Simulation summary

compound	space group	system	functional	remark	result
(0001) face of beta-Si$_3$N$_4$ bearing 6.0 NH$_2$ and 6.0 NH species per square nanometre	-	N atom (in C7H13N2Zr; bonded to 2 C and Zr; accepting an H bond from N) of the adsorbed product of the step N-Zr(C5H5)(NMe2)2* + NH3 → N-Zr(C5H5)(NH2)(NMe2)* + HNMe2 (earlier: ZrCp(NMe2)3 binds at N-H and loses NMe2 as HNMe2), coverage 0.67 × 10¹⁴ cm⁻²	r²SCAN ΔSCF on r²SCAN+rVV10 geometries	not checked against measurements; the product may have lower forms	N 1s CLS relative to gas-phase ZrCp(NMe2)3 reference (N bonded to 2 C and Zr, mean over 3 atoms) -1.03 eV; initial-state part of the N 1s shift (relative to N bonded to 2 C and Zr in gaseous ZrCp(NMe2)3, a mean over 3 such atoms) -0.29 eV; final-state (screening) part of the N 1s shift (relative to N bonded to 2 C and Zr in gaseous ZrCp(NMe2)3, a mean over 3 such atoms) -0.74 eV
substitutional W on an Ga site near the amorphous Al$_2$O$_3$/amorphous InGaZnO$_4$ interface	-	within a-InGaZnO$_4$, 0.6 Å beyond interface 2, first shell of 5 O	r2SCAN	one site in one model; shallow levels aren't counted	stable defect charge from VBM to CBM of amorphous InGaZnO$_4$ 3 e
formation of [Cr(CH$_3$N$_5$)$_2$(OH)$_2$(H$_2$O)$_2$]⁺ from [Cr(CH$_3$N$_5$)(OH)(H$_2$O)$_4$]²⁺ and CH$_2$N$_5$⁻ with release of H$_2$O in aqueous solution	-	ligand, in any protonation state: 5-aminotetrazolate	ωB97M-V/C-PCM//B3LYP-D4 with no outer waters	the same calculation in ωB97M-V/SMD missed its lab check	log K for binding at 25 °C 13.5
zero-bias MIM junction of FE ZrO$_2$(111) (Pca2_1) with Ru(0001) on both sides	-	6 cation planes thick, hcp Ru strained to fit the film, abrupt single-domain model, polarization counted from cubic fluorite, with 1/2 O removed and 1/2 N added for each outermost cation at its top interface, polarized toward the top interface	LDA on r²SCAN+rVV10 geometries	not checked against measurements	electric field in the film perpendicular to the interfaces (positive in the polarisation direction) -0.7 MV/cm
regular Si-Si bond with added NH near the interface of SiO2 on Si(001)	-	within non-crystalline SiO$_2$, 0.2 Å from interface no. 2	r2SCAN	one site in one model; a lower structure may be missing; not checked against measurements	NH binding energy (positive = bound) vs. the free radical, charge state 0 before and after 4.65 eV; binding energy of NH (positive for bound) referenced to the free NH radical, E$_F$ at the valence-band maximum of Si 4.65 eV; binding energy (positive if bound) relative to a free NH radical, Fermi level at mid-gap of Si 4.65 eV; ΔE$_b$ (positive if bound) vs. free •NH, E$_F$ = E$_c$ of Si 4.65 eV
(2×1)-reconstructed Si(100) surface with each dimer atom capped by one F	-	Si atom (in C6H15O3Si; bonded to 3 O, and to F of the surface) of reacted Si(OEt)4 (split into C6H15FO3Si (with F from the slab, with no bond to the surface) and C2H5O (on Si)), coverage 0.85 × 10¹⁴ cm⁻²	HSE06 ΔSCF on r²SCAN+rVV10 geometries	not checked against measurements; other products may be lower	core-level Si 2p3/2 binding-energy shift (relative to Si bonded to 4 O in gaseous Si(OEt)4) 0.63 eV
ZrSiO4	I41/amd	interstitial B, in the growth that favours it most, with chemical potentials relative to the elements of -0.16 eV for B	r²SCAN with HSE06 band edges	a lower state may be missing; an unsure finite-size correction; not checked against measurements	defect formation energy of the +3 charge state for E$_F$ at the valence band edge -8.09 eV; E$_{form}$ (E$_F$ at midgap) 1.58 eV
SiO$_2$/Si$_{0.5}$Ge$_{0.5}$(001) strained to Si	-	O atom (bonded to 2 Si at 1.62 to 1.65 Å with an angle of 150°; 3.2 Å from the defect's centre; 0.7 Å into the amorphous SiO2 from the interface) at a Si dangling bond (backed by three O) (charge 0; spin moment 1 μB; 3.2 Å into the amorphous SiO2 from the interface) in a stack	PBEsol ΔSCF on HSE06 geometries	atoms' shifts narrowly missed their lab check; one small model of the interface; the alloy is an ordered stand-in; the mean of any spin-split line	O 1s BE shift vs. the same atom without the defect -0.02 eV
h-boron nitride	-	pair made of Be replacing B and the B vacancy, at the measured lattice, charge -1, spin 1/2, about C1 symmetry, nucleus: N with 3 B at 1.43 to 1.45 Å, 2.36 Å from the atom with the most spin	r²SCAN on HSE06 geometries	-	¹⁴N NQCC 0.35 MHz; net unpaired spin inside the atomic Voronoi polyhedron 0.047 electrons
non-crystalline In–Ga–Zn oxide with [In]:[Ga]:[Zn] = 3:1:1	-	random atom, pristine	LAK ΔSCF on r²SCAN geometries	not checked against measurements; a learned potential made the glass	site-averaged O 1s CLS (64 sites, site BE minus mean O BE in the defect-free film) -0.01 eV; O 1s chemical shift with respect to the average O 1s binding energy in the defect-free film, lowest of 64 sites -0.73 eV; highest O 1s core-level shift among 64 sites, relative to the mean O 1s binding energy of the defect-free film 0.95 eV; 1σ of the O 1s CLS (N = 64 sites) 0.39 eV; O 1s core-level binding energy shift relative to the O average in the defect-free film, averaged over the 15 sites bonded to 2 In and 1 Ga 0.01 eV; ΔE$_B$(O 1s) relative to the O average in the defect-free film (mean of the 7 sites coordinated to 2 In, 1 Ga and 1 Zn) 0.19 eV
first-order saddle point along the gas-phase abstraction path from SnCl$_2$ + CH$_3$ to SnCl + CH$_3$Cl	-	via the spin-doublet route	ωB97X-D3(BJ)	-	breaking Sn–Cl bond length 2.43 Å; Mayer bond order of the breaking Sn–Cl bond 0.85; C-Cl distance (forming bond) 2.17 Å; Mayer bond index for the forming C-Cl bond 0.43
shorted capacitor of wurtzite Al0.67Sc0.33N (0001) on Pt(111) and under Zr-ended ZrN(111)	-	8 cation planes thick, ordered alloy with zigzag chains of the rarer cation, fcc Pt and rock-salt ZrN strained to fit the film, abrupt single-domain model, polarized away from the top interface	RPBE on r²SCAN+rVV10 geometries	not checked against measurements	electric field in the film perpendicular to the interfaces (positive in the polarisation direction) 6.5 MV/cm
P at the In site near the interface of pseudomorphic In$_{0.5}$Ga$_{0.5}$As on an InP(001) substrate	-	in the InP, 1.0 Å away from interface 1, site bonded to 2 arsenic and 2 phosphorus atoms	r2SCAN	one site in one model; the same calculation in HSE06 missed its lab check	U_eff (q = +1) 0.20 eV; U_eff (q = 0) 0.54 eV; U_eff (q = -1) 0.16 eV
bond cleavage in CH$_3$OH* yielding CH$_3$O* and H* on the (211) facet of Ir after preadsorption of 1.6 C5H4Et per nm²	-	simulation cell of 1.82 nm² in the surface plane	optB88-vdW//rev-vdW-DF2	not checked against measurements	Δ$_r$E for separately adsorbed species -0.80 eV
hydroxylated m-HfO$_2$(001) surface at a bridging OH coverage of 7.6 nm⁻²	-	band of the antisymmetric Mo-O stretch of O bonded to two Hf and Mo (mixed with the skeletal bend at Hf bonded to seven O; skeletal bend at Mo bonded to five O; the higher in wavenumber of 2 such; one mode per cell) at the reacting site after the step O-H* + O-MoO2Cl* → (O)2MoO2* + HCl (earlier: MoO2Cl2 binds at O-H and loses Cl as HCl), lateral cell size 1.1 nm²	rev-vdW-DF2	such values missed their lab check in r2SCAN+rVV10; the product may have lower forms; less sure, as it couples to atoms that were held	harmonic frequency 631 1/cm
gaseous W(CO)5(thf)⁺	-	doublet, cation of: pentacarbonyl(tetrahydrofuran)tungsten	ωB97X-D3(BJ)	-	q$_{Hirshfeld}$(W) 0.17 e; minimum Hirshfeld charge on a single CO ligand 0.07 e; highest Hirshfeld charge on any carbonyl ligand 0.10 e; Hirshfeld charge on the oxolane ligand 0.38 e; net Hirshfeld spin population at the W site 0.60; lowest Hirshfeld ligand spin population ρ$_s$(CO) 0.05